DFT results

* Sn3SiO8 [Cmmm], lattice parameters set to Sn3GeO8 values: HSE06 calculated smallest direct gap 2.745 eV